Computed values

1. Ag (silver) [Fm-3m, No. 225]: CHGNet 0.3.0 (machine-learned potential) B0 74 GPa; vs expt.: bulk modulus = 101 GPa (fcc, 298 K)